Calculated properties

When NbSbO5 (#15) is calculated with r2SCAN, the net magnetization is 0.00 Bohr magnetons per atom.

When Rb3GaF6 (#225) is calculated with r2SCAN+rVV10, the net magnetization is 0.00 Bohr magnetons per atom.

We ran r2SCAN on Ba3Si6O12N2 (#147) and found that its net magnetization is 0.00 Bohr magnetons per atom.

When MgTa2N3 (P63/mcm) is calculated with r2SCAN, the net magnetization is 0.00 Bohr magnetons per atom.

When Ca3PI3 (I4132) is calculated with r2SCAN, the net magnetization is 0.00 Bohr magnetons per atom.

We ran r2SCAN on Ca2H3Br (#164) and found that its net magnetization is 0.00 Bohr magnetons per atom.

We ran r2SCAN+rVV10 on Te2Se (#186) and found that its net magnetization is 0.00 Bohr magnetons per atom.

When Sc2Ni3Ge5 (#36) is calculated with r2SCAN, the net magnetization is 0.00 Bohr magnetons per atom.

We ran r2SCAN+U on Sr2MnSn2O8 (C2/m) and found that its net magnetization is 0.00 Bohr magnetons per atom.

When Ni2O(SO4) (#12) is calculated with r2SCAN+U, the net magnetization is 0.00 Bohr magnetons per atom.

We ran r2SCAN+rVV10 on Na2SnSe3 (P21/c) and found that its net magnetization is 0.00 Bohr magnetons per atom.

We ran PBEsol on MgGa (#88) and found that its net magnetization is 0.00 Bohr magnetons per atom.

When ZrTi2Al5 (#139) is calculated with r2SCAN, the net magnetization is 0.00 Bohr magnetons per atom.

We ran r2SCAN on Sc2Ni3Si4 (#64) and found that its net magnetization is 0.00 Bohr magnetons per atom.

When half-Heusler TiIrSb (F-43m) is calculated with r2SCAN, the net magnetization is 0.00 Bohr magnetons per atom.

When tolovkite (IrSbS) (P213) is calculated with r2SCAN, the net magnetization is 0.00 Bohr magnetons per atom.

We ran r2SCAN on ErCoIn5 (#123) (remark: 4f moments left out) and found that its net magnetization is 0.00 Bohr magnetons per atom.

We ran vdW-DF3-opt2 on SiSeS (P21/c) and found that its net magnetization is 0.00 Bohr magnetons per atom.

We ran r2SCAN on Ti4Mn3Pt (#47) and found that its net magnetization is 0.11 Bohr magnetons per atom.

We ran r2SCAN on V4C3 (#65) and found that its net magnetization is 0.00 Bohr magnetons per atom.

We ran r2SCAN on Nb3SeS3 (#11) and found that its net magnetization is 0.00 Bohr magnetons per atom.

When Li2Sr9Zn4O14 (C2/m) is calculated with HSE06, the net magnetization is 0.00 Bohr magnetons per atom.

When chalcopyrite BeSnAs2 (I-42d) is calculated with r2SCAN+rVV10, the net magnetization is 0.00 Bohr magnetons per atom.

When Ti3S (#82) is calculated with r2SCAN, the net magnetization is 0.00 Bohr magnetons per atom.

When Hf2Ga (#140) is calculated with r2SCAN, the net magnetization is 0.00 Bohr magnetons per atom.

We ran r2SCAN on Fe3SnGe2 (#191) and found that its net magnetization is 0.00 Bohr magnetons per atom.

We ran HSE06 on Fe11O12 (#2) and found that its net magnetization is 0.26 Bohr magnetons per atom.

We ran r2SCAN on Sr2Ag3Ga5 (#72) and found that its net magnetization is 0.00 Bohr magnetons per atom.

When (HI)(I2) (#14) is calculated with r2SCAN+rVV10, the net magnetization is 0.00 Bohr magnetons per atom.

We ran r2SCAN on tetragonal strontium dicarbide (#139) and found that its net magnetization is 0.00 Bohr magnetons per atom.

When GaAlTeS2 (#36) is calculated with HSE06+D3, the net magnetization is 0.00 Bohr magnetons per atom.

We ran HSE06 on Mn2V3O8 (P63) and found that its net magnetization is 0.00 Bohr magnetons per atom.